When PdPt3Ge4 in Pm is calculated with rSCAN (remark: doubtful: it includes the strain energy of another functional's geometry), the alloy formation enthalpy from the Pnma parent compounds PtGe and PdGe is -9.511 meV per atom.